Relaxed structures from a DFT study of Cl on O's site in a stack of amorphous ZrO2 between TiN(001) electrodes with 5.2 more O per nm²

They can include metastable forms and reference structures, such as a clean host or a free molecule. Learned potentials proposed many of the starting structures, and made any amorphous part.

A periodic cell (ClN65O115Ti65Zr52), relaxed in r2SCAN:
298
Lattice="10.79 0 0 0 10.79 0 -0.3467 -0.4592 28.3002" pbc="T T T"
Ti 5.826 1.748 0.01
Ti 5.022 5.898 0.043
Ti 2.478 7.584 0.028
Ti 6.66 8.328 0.021
N 10.378 0.462 0.09
N 7.91 2.123 0.11
N 1.263 2.991 0.133
N 5.436 3.791 0.149
N 9.583 4.598 0.141
N 2.914 5.507 0.106
N 7.081 6.277 0.147
N 0.424 7.21 0.081
N 8.742 8.777 0.136
N 6.234 10.418 0.103
N 3.743 1.315 0.214
N 4.563 7.944 0.231
N 2.101 9.586 0.241
Ti 4.162 9.984 0.154
N 9.98 2.546 2.142
N 3.327 3.398 2.142
N 0.838 5.061 2.134
N 8.322 0.066 2.157
Ti 10.4 0.457 2.165
N 1.663 0.898 2.183
Ti 3.712 1.329 2.23
N 5.828 1.723 2.162
Ti 7.931 2.147 2.194
Ti 1.231 2.945 2.198
Ti 5.439 3.8 2.213
N 7.495 4.208 2.178
Ti 9.563 4.628 2.183
Ti 2.897 5.457 2.212
N 4.995 5.871 2.181
Ti 7.096 6.275 2.232
N 9.151 6.709 2.156
Ti 0.405 7.167 2.184
N 2.489 7.54 2.174
N 6.664 8.364 2.179
Ti 8.769 8.798 2.191
N 0.01 9.208 2.224
N 4.162 10.028 2.225
Ti 6.268 10.445 2.232
Ti 4.572 7.937 2.254
Ti 2.037 9.633 2.255
Ti 8.314 0.066 4.32
N 10.387 0.486 4.306
N 3.741 1.312 4.333
Ti 5.829 1.724 4.293
N 7.898 2.141 4.302
Ti 9.97 2.551 4.302
N 1.249 2.979 4.3
Ti 3.322 3.398 4.346
N 5.409 3.805 4.304
Ti 7.49 4.212 4.337
N 9.556 4.635 4.303
Ti 0.831 5.062 4.287
N 2.908 5.471 4.303
Ti 4.99 5.886 4.301
N 7.072 6.293 4.33
Ti 9.147 6.716 4.289
N 0.418 7.132 4.316
Ti 2.481 7.543 4.332
Ti 6.667 8.372 4.29
N 8.725 8.784 4.314
Ti 4.167 10.027 4.302
N 6.24 10.442 4.325
Ti 1.659 0.897 4.359
N 4.578 7.955 4.351
Ti 0.001 9.209 4.37
N 2.083 9.621 4.367
Ti 10.392 0.503 6.434
Ti 3.752 1.269 6.439
N 5.816 1.737 6.447
Ti 7.899 2.139 6.4
N 9.959 2.562 6.45
Ti 1.209 2.985 6.405
N 3.318 3.396 6.429
Ti 5.415 3.805 6.395
Ti 9.555 4.649 6.434
N 0.831 5.061 6.43
Ti 2.898 5.519 6.398
Ti 7.083 6.296 6.428
N 9.124 6.713 6.449
Ti 0.362 7.108 6.449
Ti 8.684 8.769 6.429
Ti 6.198 10.445 6.437
N 8.303 0.074 6.452
N 1.669 0.902 6.498
N 7.479 4.213 6.461
N 4.99 5.88 6.455
N 2.491 7.555 6.484
Ti 4.621 7.979 6.455
N 6.653 8.367 6.474
N 0.008 9.204 6.484
Ti 2.132 9.622 6.469
N 4.164 10.025 6.473
Ti 3.319 3.421 8.435
N 10.354 0.513 8.463
N 3.757 1.339 8.511
N 7.894 2.135 8.506
N 1.214 2.984 8.487
N 5.378 3.814 8.471
N 9.547 4.612 8.455
N 2.918 5.496 8.471
N 7.06 6.234 8.512
N 0.36 7.14 8.494
N 4.579 7.921 8.459
N 8.72 8.822 8.463
N 6.226 10.5 8.453
Ti 7.49 4.155 8.613
Ti -0.063 9.178 8.606
Ti 8.289 0.128 8.663
Ti 1.651 0.934 8.724
Ti 2.533 7.522 8.672
N 2.13 9.633 8.657
Ti 5.743 1.79 8.794
Ti 9.992 2.584 8.794
Ti 0.806 5.092 8.795
Ti 4.982 5.857 8.768
Ti 9.008 6.728 9.044
Ti 6.708 8.348 9.012
Ti 4.384 9.961 9.089
O 7.769 7.68 10.442
O 5.645 9.058 10.409
O 8.131 0.139 10.528
O 7.513 3.93 10.517
O 0.833 5.211 10.525
O -0.02 9.234 10.482
O 1.367 0.838 10.568
O 5.858 1.917 10.624
O 5.125 5.971 10.636
O 2.615 7.674 10.562
O 9.869 2.588 10.682
O 9.193 5.897 10.706
Cl 3.057 3.559 10.771
O 3.829 10.513 10.858
Zr 1.994 9.621 11.121
Zr 7.876 2.051 11.497
Zr 7.233 5.709 11.55
Zr 9.197 9.489 11.863
Zr 3.726 6.62 12.128
Zr 0.585 2.085 12.189
Zr 10.542 5.68 12.231
Zr 5.434 9.879 12.289
O 9.615 0.648 12.421
Zr 4.659 2.603 12.475
O 7.339 9.109 12.509
O 10.027 7.678 12.553
O 6.134 4.027 12.709
O 3.834 8.559 12.691
O 2.507 1.711 12.805
O 6.141 0.966 12.896
O 1.74 6.591 12.9
O 1.112 9.826 12.913
O 0.706 3.96 12.996
O 8.641 5.199 13.07
O 6.199 6.672 13.066
O 3.671 4.587 13.183
O 8.403 2.53 13.46
O 4.011 -0.106 13.952
O 9.273 9.425 14.134
Zr 0.403 8.149 14.191
O 0.357 1.513 14.257
O 3.961 6.628 14.269
Zr 2.11 0.43 14.365
O 4.67 2.558 14.416
Zr 2.041 5.099 14.425
Zr 7.444 8.081 14.406
O 5.844 9.219 14.418
Zr 9.182 0.842 14.492
Zr 5.42 5.061 14.454
O 0.053 6.044 14.527
Zr 8.455 4.171 14.915
Zr 3.914 8.616 14.946
Zr 5.462 0.856 15.185
O 1.992 9.265 15.197
O 7.241 6.179 15.314
O 7.45 0.667 15.693
O 6.673 3.761 15.712
O 9.366 2.556 15.889
O 2.118 6.553 15.962
O 2.301 1.374 16.129
O 1.065 4.083 16.058
O 10.559 8.048 16.08
O 4.331 4.839 16.246
O 10.042 0.192 16.368
O 7.378 8.412 16.495
O 4.5 10.185 16.457
O 9.197 5.207 16.561
O 4.686 7.619 16.575
Zr 0.49 2.218 16.764
Zr 0.238 6.032 16.776
O 4.864 1.867 16.856
Zr 7.954 6.641 17.424
Zr 3.441 6.258 17.545
Zr 8.387 0.888 17.596
Zr 5.548 3.603 17.597
Zr 0.061 9.387 17.638
Zr 5.628 9 17.841
Zr 3.259 0.968 18.027
O 1.081 0.397 18.05
O 9.903 7.233 18.225
O 7.305 2.574 18.328
O 6.798 -0.127 18.383
O 1.533 5.905 18.427
O 9.92 2.095 18.461
O 6.746 5.333 18.466
O 1.904 2.661 18.606
O 1.721 8.697 18.582
O 4.16 4.757 18.743
O 9.353 10.066 18.779
O 4.386 7.548 19.049
O 7.103 7.871 19.006
O 4.374 10.23 19.028
O 4.499 2.209 19.212
O 9.715 4.893 19.233
Zr 8.363 3.607 19.843
Zr 0.48 1.352 19.901
Zr 0.11 6.399 19.974
O 2.423 0.451 20.108
Zr 3.069 3.672 20.111
Zr 3.039 8.964 20.08
Zr 5.98 0.848 20.152
Zr 5.962 6.499 20.346
Zr 8.188 9.214 20.465
O 8.03 0.543 20.691
O 9.967 8.083 20.748
O 6.586 2.666 20.88
O 6.186 9.633 20.895
O 9.679 2.647 21.112
O 7.407 5.009 21.145
O 1.844 5.088 21.108
O 1.643 7.646 21.07
O 1.456 2.568 21.267
O 4.663 5.188 21.359
O 0.113 0.108 21.51
O 7.269 7.471 21.545
O 4.398 7.709 21.583
O 3.861 2.867 21.725
O 10.116 5.511 21.725
O 4.884 0.648 21.908
O 2.971 9.741 22.026
Zr 2.86 1.058 22.105
Zr 9.043 1.039 22.442
Zr 5.771 3.627 22.443
Zr 2.955 6.346 22.36
Zr 0.399 8.837 22.361
O 8.876 9.636 22.45
Zr 0.402 3.995 22.504
Zr 5.069 9.484 22.636
Zr 8.312 6.156 22.731
O 7.704 2.408 23.366
O 9.988 7.592 23.585
O 1.918 7.72 23.582
O 10.369 2.456 23.654
O 6.735 5.08 23.693
O 1.536 5.064 23.819
O 2.132 1.842 23.863
O 1.082 10.104 23.942
O 3.995 5.722 24.021
O 6.624 9.942 23.985
O 4.935 2.839 24.086
O 9.528 4.917 24.119
O 7.508 7.392 24.23
O 3.949 -0.166 24.347
O 9.423 0.261 24.376
O 4.645 8.239 24.392
Zr 8.563 9.172 24.517
Zr 8.601 3.271 24.898
Zr 5.725 6.523 24.919
Zr 0.472 1.035 24.959
Zr 2.476 9.038 25.014
Zr 3.801 1.787 25.207
Zr -0.307 6.427 25.372
Zr 2.722 5.214 25.619
Zr 5.632 9.845 25.788
O 9.928 8.32 26.023
O 1.99 7.146 26.23
O 1.985 1.211 26.34
O 9.797 2.17 26.271
O 7.235 3.658 26.32
O 0.678 4.817 26.343
O 7.739 10.128 26.331
O 5.326 1.037 26.422
O 3.171 3.399 26.369
O 8.881 5.982 26.433
O 4.634 5.646 26.451
O 6.185 7.914 26.467
O 0.818 10 26.48
O 3.737 9.454 26.598
Ti -0.264 8.862 27.762
Ti 1.406 0.371 27.959
Ti 7.953 -0.435 28.134
Ti 9.655 2.107 28.15
Ti 7.146 3.733 28.095
Ti 0.499 4.583 28.206
Ti 8.788 6.265 28.22
Ti 2.948 2.926 28.255

A periodic cell (ClN65O115Ti65Zr52), relaxed in r2SCAN:
298
Lattice="10.79 0 0 0 10.79 0 -0.3467 -0.4592 28.3002" pbc="T T T"
Ti 5.036 5.866 0.026
Ti 2.498 7.548 0.03
Ti 6.686 8.293 0.017
N 10.396 0.433 0.088
N 7.933 2.091 0.102
N 1.286 2.966 0.137
N 5.449 3.761 0.138
N 9.607 4.571 0.141
N 2.931 5.468 0.104
N 7.104 6.248 0.133
N 0.451 7.171 0.088
N 8.768 8.741 0.122
N 6.256 10.392 0.098
N 3.766 1.285 0.212
N 4.584 7.909 0.228
N 2.127 9.547 0.242
Ti 4.187 9.949 0.152
N 8.349 0.032 2.147
N 10.007 2.515 2.142
N 3.351 3.366 2.139
N 0.865 5.028 2.144
Ti 10.423 0.424 2.156
N 1.691 0.866 2.173
Ti 3.743 1.302 2.221
N 5.855 1.692 2.15
Ti 7.953 2.115 2.186
Ti 1.262 2.913 2.192
Ti 5.46 3.769 2.201
N 7.521 4.177 2.167
Ti 9.594 4.6 2.178
Ti 2.921 5.418 2.207
N 5.021 5.838 2.17
Ti 7.125 6.243 2.221
N 9.178 6.676 2.15
Ti 0.43 7.129 2.182
N 2.516 7.504 2.168
Ti 4.6 7.9 2.246
N 6.692 8.332 2.17
Ti 8.799 8.763 2.175
N 0.037 9.174 2.215
Ti 2.062 9.601 2.248
N 4.19 9.995 2.219
Ti 6.297 10.415 2.219
Ti 8.344 0.031 4.306
N 10.418 0.452 4.292
N 3.776 1.28 4.321
Ti 5.864 1.692 4.279
N 7.929 2.109 4.29
Ti 10.001 2.519 4.308
N 1.281 2.946 4.295
Ti 3.357 3.369 4.349
N 5.443 3.774 4.292
Ti 7.523 4.183 4.319
N 9.588 4.602 4.3
Ti 0.862 5.026 4.306
N 2.94 5.439 4.298
Ti 5.024 5.857 4.293
N 7.104 6.261 4.321
Ti 9.177 6.682 4.286
N 0.449 7.097 4.316
Ti 2.515 7.51 4.323
N 4.61 7.923 4.342
Ti 6.696 8.339 4.277
N 8.757 8.749 4.301
Ti 4.2 9.991 4.291
N 6.271 10.41 4.312
Ti 1.692 0.864 4.353
Ti 0.033 9.171 4.36
N 2.115 9.586 4.357
N 8.335 0.038 6.431
Ti 10.422 0.453 6.41
Ti 3.807 1.235 6.422
N 5.857 1.703 6.428
Ti 7.924 2.111 6.383
Ti 1.25 2.946 6.398
N 3.361 3.366 6.405
Ti 5.468 3.777 6.385
Ti 9.577 4.624 6.426
Ti 2.939 5.499 6.398
N 5.03 5.853 6.449
Ti 7.118 6.27 6.422
N 9.161 6.682 6.44
Ti 0.399 7.077 6.44
Ti 4.656 7.95 6.449
Ti 8.718 8.726 6.417
Ti 6.234 10.409 6.425
N 1.711 0.868 6.474
N 9.994 2.526 6.455
N 7.516 4.185 6.453
N 0.865 5.023 6.461
N 2.525 7.522 6.479
N 6.688 8.335 6.453
N 0.043 9.165 6.472
Ti 2.169 9.581 6.458
N 4.202 9.991 6.454
N 10.389 0.471 8.432
Ti 3.382 3.391 8.374
N 9.585 4.581 8.448
N 8.756 8.787 8.444
N 6.256 10.453 8.442
N 3.808 1.319 8.493
N 7.926 2.103 8.49
N 1.275 2.938 8.54
N 5.438 3.785 8.454
N 2.949 5.472 8.467
N 7.113 6.224 8.515
N 0.398 7.074 8.545
N 4.629 7.893 8.452
Ti 8.321 0.074 8.629
Ti -0.026 9.169 8.608
N 2.165 9.605 8.626
Ti 1.725 0.892 8.65
Ti 9.993 2.502 8.706
Ti 7.533 4.13 8.658
Ti 0.81 5.029 8.729
Ti 2.558 7.48 8.697
Ti 5.808 1.76 8.821
Ti 5.047 5.853 8.759
Ti 6.75 8.327 9.041
Ti 9.069 6.705 9.059
Ti 4.428 9.917 9.103
O 5.665 9.027 10.43
O -0.001 9.319 10.447
O 8.143 0.06 10.463
O 1.512 0.887 10.494
O 7.577 3.932 10.532
O 2.677 7.696 10.546
O 7.855 7.703 10.475
O 5.955 1.882 10.631
O 9.94 2.478 10.647
O 0.825 4.777 10.573
O 5.22 5.979 10.611
Cl 3.407 3.725 10.716
O 9.276 5.888 10.713
O 3.861 10.501 10.851
Zr 1.991 9.652 11.109
Zr 1.115 2.817 11.42
Zr 8.004 1.952 11.547
Zr 7.286 5.683 11.609
Zr 9.091 9.4 11.822
Zr 3.852 6.659 12.152
Zr 10.61 5.737 12.267
Zr 5.413 9.894 12.326
O 10.224 7.747 12.41
O 9.27 0.506 12.523
Zr 4.775 2.612 12.55
O 7.265 9.034 12.555
O 2.557 1.953 12.705
O 1.859 6.49 12.744
O 3.807 8.606 12.727
O 6.233 4.058 12.775
O 6.17 0.97 12.932
O 1.12 9.952 12.873
O 0.76 3.998 13.034
O 6.102 6.668 13.041
O 8.695 5.333 13.137
O 3.754 4.624 13.19
O 8.425 2.588 13.482
O 3.995 -0.022 13.922
O 9.229 9.276 14.139
Zr 2.064 0.638 14.202
Zr 0.355 8.328 14.179
O 3.924 6.674 14.305
Zr 2.126 5.214 14.416
Zr 9.126 0.86 14.533
O 4.738 2.627 14.468
Zr 5.405 5.088 14.524
O 0.176 6.216 14.461
Zr 7.372 8.064 14.492
O 5.797 9.256 14.488
O 0.271 1.461 14.616
Zr 8.387 4.153 14.936
Zr 3.827 8.696 14.983
Zr 5.427 0.859 15.222
O 1.944 9.421 15.153
O 7.14 6.165 15.321
O 7.382 0.716 15.728
O 6.641 3.794 15.818
O 2.415 1.492 16.023
O 9.259 2.579 15.975
O 1.053 4.18 16.018
O 2.144 6.661 15.993
O -0.197 8.122 16.08
O 4.254 4.88 16.261
O 9.783 0.041 16.438
O 9.223 5.311 16.461
O 4.447 10.223 16.498
Zr 0.529 2.303 16.636
O 4.639 7.679 16.599
O 7.367 8.346 16.579
Zr 0.246 6.153 16.714
O 4.896 1.872 16.904
Zr 8.391 0.989 17.633
Zr 5.468 3.644 17.648
Zr 3.402 6.326 17.583
Zr 7.97 6.546 17.583
Zr 0.031 9.433 17.633
Zr 5.663 8.999 17.849
O 1.08 0.432 17.85
Zr 3.255 0.965 17.946
O 9.922 7.379 18.213
O 9.94 2.214 18.422
O 7.222 2.621 18.443
O 1.421 5.917 18.427
O 6.906 -0.166 18.472
O 1.871 2.642 18.539
O 6.56 5.39 18.496
O 1.776 8.73 18.502
O 4.02 4.767 18.735
O 4.423 10.266 19.039
O 9.574 10.323 19.012
O 4.398 7.591 19.074
O 7.116 7.897 19.087
O 4.422 2.227 19.229
O 9.218 5.227 19.161
Zr 0.403 1.25 19.749
Zr 8.206 3.691 19.948
Zr 0.003 6.481 19.949
O 2.341 0.391 19.98
Zr 3.009 9.027 20.043
Zr 2.938 3.657 20.058
Zr 5.928 0.883 20.167
Zr 5.902 6.634 20.418
Zr 8.18 9.321 20.491
O 9.977 8.177 20.741
O 7.977 0.649 20.771
O 6.457 2.721 20.958
O 1.621 7.638 21.017
O 6.185 9.698 20.962
O 1.325 2.553 21.148
O 1.733 5.08 21.101
O 9.567 2.789 21.166
O 7.232 5.072 21.212
O 4.541 5.269 21.342
O 0.182 0.203 21.587
O 10 5.523 21.634
O 7.277 7.549 21.603
O 4.365 7.782 21.612
O 3.71 2.911 21.732
O 4.698 0.635 21.839
Zr 2.671 1.074 22.022
O 2.77 9.754 22.009
Zr 2.874 6.337 22.335
Zr 0.46 8.907 22.335
Zr 5.597 3.748 22.43
Zr 0.309 4.018 22.426
Zr 9.048 1.098 22.484
O 8.895 9.703 22.451
Zr 5.009 9.532 22.655
Zr 8.255 6.184 22.754
O 7.727 2.394 23.45
O 9.98 7.61 23.547
O 1.902 7.731 23.577
O 10.393 2.479 23.673
O 6.687 5.103 23.72
O 1.47 5.116 23.791
O 2.119 1.803 23.853
O 3.971 5.696 23.986
O 6.609 9.922 23.967
O 1.05 10.083 24.005
O 4.904 2.855 24.077
O 9.522 4.929 24.059
O 7.516 7.39 24.289
O 3.948 -0.206 24.361
O 9.421 0.278 24.414
O 4.629 8.227 24.399
Zr 8.588 9.172 24.488
Zr 8.623 3.293 24.92
Zr 5.698 6.527 24.92
Zr 0.466 1.038 24.975
Zr 2.461 9.017 25.04
Zr 3.799 1.752 25.166
Zr -0.264 6.424 25.287
Zr 2.719 5.182 25.58
Zr 5.64 9.817 25.782
O 9.964 8.287 26.006
O 1.995 7.111 26.213
O 2.002 1.186 26.349
O 9.818 2.168 26.29
O 3.176 3.371 26.346
O 7.235 3.645 26.334
O 0.69 4.789 26.323
O 7.75 10.092 26.321
O 5.327 1.016 26.407
O 4.618 5.622 26.438
O 8.948 5.931 26.408
O 6.174 7.892 26.478
O 0.837 9.97 26.506
O 3.748 9.427 26.606
Ti -0.246 8.823 27.754
Ti 1.427 0.339 27.97
Ti 7.162 3.707 28.1
Ti 7.974 10.328 28.119
Ti 9.672 2.08 28.154
Ti 2.966 2.891 28.217
Ti 0.522 4.558 28.172
Ti 8.821 6.226 28.18
Ti 5.497 1.259 28.29

A periodic cell (N65O116Ti65Zr52), relaxed in r2SCAN:
298
Lattice="10.79 0 0 0 10.79 0 -0.3467 -0.4592 28.3002" pbc="T T T"
Ti 5.831 1.728 0.007
Ti 3.312 3.383 0.009
Ti 5.033 5.881 0.04
Ti 2.485 7.559 0.042
Ti 6.669 8.31 0.027
N 10.389 0.443 0.092
N 7.917 2.103 0.118
N 1.271 2.967 0.135
N 2.921 5.495 0.112
N 0.433 7.191 0.099
N 8.749 8.757 0.143
N 6.241 10.402 0.112
N 3.75 1.292 0.214
N 5.447 3.776 0.155
N 9.595 4.581 0.151
N 7.091 6.259 0.152
N 4.573 7.924 0.244
Ti 4.168 9.969 0.162
N 2.11 9.568 0.254
N 3.336 3.379 2.148
N 0.848 5.041 2.147
N 8.332 0.046 2.165
Ti 10.409 0.439 2.174
N 1.672 0.878 2.195
Ti 3.72 1.31 2.238
N 5.838 1.704 2.17
Ti 7.941 2.123 2.201
N 9.989 2.525 2.153
Ti 1.245 2.925 2.209
Ti 5.449 3.782 2.228
N 7.506 4.188 2.187
Ti 9.574 4.608 2.194
Ti 2.904 5.441 2.228
N 5.005 5.852 2.189
Ti 7.107 6.258 2.243
N 9.161 6.689 2.17
Ti 0.411 7.144 2.198
N 2.497 7.522 2.188
N 6.674 8.345 2.188
Ti 8.778 8.779 2.2
N 0.019 9.189 2.24
N 4.171 10.008 2.237
Ti 6.278 10.425 2.244
Ti 4.584 7.915 2.265
Ti 2.045 9.615 2.267
Ti 8.325 0.05 4.33
N 10.398 0.466 4.319
Ti 5.832 1.708 4.311
N 7.909 2.12 4.31
Ti 9.984 2.534 4.315
N 1.263 2.957 4.328
Ti 3.332 3.374 4.3
N 5.414 3.783 4.324
Ti 7.503 4.188 4.343
N 9.569 4.614 4.317
Ti 0.845 5.039 4.304
N 2.918 5.446 4.331
Ti 4.997 5.86 4.319
N 7.081 6.271 4.339
Ti 9.16 6.69 4.307
N 0.429 7.109 4.335
Ti 2.491 7.524 4.347
Ti 6.672 8.351 4.302
N 8.735 8.762 4.327
Ti 4.172 10.009 4.316
N 6.249 10.423 4.335
Ti 1.671 0.877 4.373
N 3.748 1.295 4.353
N 4.588 7.934 4.36
Ti 0.014 9.186 4.386
N 2.092 9.601 4.38
Ti 7.905 2.116 6.407
Ti 1.268 2.966 6.442
Ti 5.379 3.781 6.418
Ti 9.587 4.618 6.448
Ti 2.905 5.447 6.433
Ti 7.099 6.274 6.435
Ti 8.694 8.752 6.443
Ti 6.204 10.416 6.444
N 8.313 0.054 6.46
Ti 10.399 0.491 6.45
N 1.679 0.885 6.518
Ti 3.75 1.288 6.475
N 5.823 1.718 6.464
N 9.978 2.542 6.46
N 3.328 3.374 6.453
N 7.487 4.187 6.464
N 0.848 5.034 6.454
N 4.996 5.854 6.469
N 9.138 6.689 6.465
Ti 0.38 7.084 6.471
N 2.502 7.525 6.501
Ti 4.625 7.946 6.467
N 6.66 8.345 6.484
N 0.019 9.183 6.5
Ti 2.145 9.612 6.48
N 4.17 10.009 6.48
N 10.358 0.494 8.477
N 3.768 1.304 8.53
N 7.906 2.114 8.498
N 1.239 2.964 8.546
N 5.391 3.793 8.475
N 9.56 4.587 8.464
N 2.929 5.462 8.518
N 7.07 6.2 8.5
N 0.375 7.115 8.519
N 4.585 7.904 8.46
N 8.727 8.802 8.478
N 6.234 10.477 8.458
Ti 7.509 4.134 8.613
Ti -0.055 9.158 8.626
Ti 8.296 0.108 8.69
Ti 2.544 7.515 8.688
N 2.137 9.614 8.672
Ti 1.65 0.911 8.755
Ti 5.764 1.764 8.758
Ti 9.988 2.565 8.831
Ti 4.987 5.824 8.75
Ti 3.324 3.386 8.863
Ti 0.837 5.062 8.854
Ti 9.012 6.705 9.035
Ti 6.692 8.329 9.017
Ti 4.378 9.964 9.097
O 7.728 7.626 10.424
O 5.627 9.049 10.415
O 8.118 0.139 10.54
O 7.534 3.915 10.498
O -0.011 9.223 10.498
O 1.354 0.828 10.585
O 5.841 1.901 10.604
O 3.411 3.339 10.6
O 0.915 5.143 10.583
O 5.126 5.951 10.606
O 2.633 7.67 10.565
O 9.858 2.589 10.691
O 9.228 5.896 10.693
O 3.828 10.525 10.867
Zr 2.008 9.61 11.144
Zr 7.221 5.689 11.529
Zr 7.786 2.061 11.56
Zr 9.208 9.522 11.884
Zr 3.778 6.646 12.111
Zr 0.532 2.114 12.194
Zr 4.494 2.717 12.239
Zr 10.548 5.71 12.233
Zr 5.45 9.91 12.291
O 9.578 0.683 12.436
O 7.349 9.077 12.478
O 6.128 4.005 12.603
O 10.014 7.7 12.566
O 2.483 1.791 12.743
O 3.799 8.602 12.703
O 6.205 0.984 12.88
O 1.723 6.661 12.906
O 1.093 9.875 12.91
O 0.678 3.985 13.01
O 3.613 4.643 12.978
O 6.107 6.643 12.999
O 8.62 5.252 13.069
O 8.405 2.577 13.478
O 4.045 -0.02 13.925
O 9.262 9.455 14.131
Zr 0.407 8.186 14.188
Zr 2.126 0.478 14.33
O 0.35 1.531 14.255
O 4.619 2.72 14.287
O 3.929 6.585 14.267
O 5.829 9.162 14.349
Zr 5.364 4.957 14.398
Zr 2.034 5.162 14.387
Zr 7.417 8.032 14.357
Zr 9.16 0.861 14.506
O 0.053 6.072 14.524
Zr 8.427 4.204 14.912
Zr 3.918 8.636 14.931
Zr 5.45 1.042 15.104
O 2.009 9.322 15.173
O 7.173 6.132 15.267
O 7.417 0.718 15.687
O 6.647 3.699 15.676
O 9.355 2.585 15.9
O 2.108 6.588 15.955
O 2.284 1.396 16.104
O 1.056 4.119 16.052
O 10.579 8.082 16.081
O 4.328 4.852 16.244
O 10.014 0.215 16.369
O 7.37 8.398 16.442
O 4.565 10.233 16.392
O 9.178 5.253 16.541
O 4.662 7.653 16.564
Zr 0.478 2.258 16.745
O 4.793 1.949 16.799
Zr 0.233 6.056 16.769
Zr 7.934 6.669 17.416
Zr 3.437 6.282 17.528
Zr 8.371 0.931 17.587
Zr 5.529 3.633 17.607
Zr 0.042 9.42 17.639
Zr 5.615 9.057 17.797
O 1.074 0.431 18.037
Zr 3.243 1.013 18.006
O 9.884 7.26 18.216
O 7.293 2.612 18.325
O 6.788 -0.089 18.381
O 1.527 5.937 18.423
O 9.912 2.127 18.459
O 6.725 5.366 18.453
O 1.904 2.693 18.597
O 1.692 8.727 18.594
O 4.149 4.795 18.749
O 9.336 10.102 18.78
O 4.376 7.582 19.037
O 7.096 7.909 18.987
O 4.348 10.261 18.987
O 4.507 2.243 19.184
O 9.712 4.918 19.214
Zr 8.362 3.637 19.84
Zr 0.471 1.38 19.894
Zr 0.099 6.433 19.961
O 2.42 0.49 20.097
Zr 3.055 3.705 20.107
Zr 3.033 8.991 20.066
Zr 5.968 0.874 20.153
Zr 5.942 6.533 20.331
Zr 8.17 9.236 20.456
O 8.01 0.561 20.701
O 9.955 8.11 20.738
O 6.581 2.687 20.881
O 6.159 9.654 20.883
O 9.666 2.671 21.113
O 7.4 5.037 21.129
O 1.844 5.112 21.123
O 1.633 7.67 21.069
O 1.442 2.599 21.261
O 4.662 5.215 21.363
O 0.108 0.135 21.504
O 7.252 7.495 21.538
O 4.383 7.731 21.576
O 3.857 2.886 21.706
O 10.105 5.535 21.709
O 4.875 0.67 21.914
O 2.96 9.768 22.012
Zr 2.849 1.084 22.093
Zr 9.035 1.054 22.441
Zr 5.758 3.645 22.44
Zr 2.953 6.375 22.367
Zr 0.395 8.861 22.351
O 8.873 9.653 22.447
Zr 0.387 4.024 22.501
Zr 5.056 9.5 22.636
Zr 8.3 6.175 22.718
O 7.701 2.422 23.373
O 9.986 7.605 23.573
O 1.915 7.747 23.588
O 10.369 2.472 23.653
O 6.725 5.094 23.684
O 1.495 5.099 23.842
O 2.135 1.856 23.86
O 1.069 10.12 23.94
O 3.978 5.715 24.025
O 6.622 9.947 23.984
O 4.924 2.842 24.079
O 9.518 4.926 24.1
O 7.508 7.397 24.232
O 3.943 -0.178 24.36
O 9.414 0.274 24.378
O 4.658 8.232 24.383
Zr 8.568 9.174 24.511
Zr 0.465 1.05 24.948
Zr 8.604 3.279 24.901
Zr 5.719 6.525 24.916
Zr 2.451 9.053 25.038
Zr 3.801 1.785 25.211
Zr -0.286 6.419 25.345
Zr 2.72 5.193 25.63
Zr 5.633 9.83 25.786
O 9.932 8.299 26.021
O 1.982 7.128 26.233
O 1.986 1.165 26.318
O 9.8 2.168 26.276
O 7.24 3.647 26.33
O 7.743 10.11 26.335
O 5.329 1.025 26.425
O 3.161 3.375 26.383
O 0.676 4.801 26.351
O 8.908 5.959 26.433
O 4.636 5.63 26.455
O 6.185 7.899 26.475
O 0.832 9.957 26.484
O 3.745 9.426 26.607
Ti -0.254 8.839 27.761
Ti 1.419 0.354 27.953
Ti 7.961 -0.452 28.138
Ti 7.152 3.713 28.106
Ti 9.672 2.089 28.153
Ti 0.506 4.565 28.206
Ti 8.802 6.243 28.212
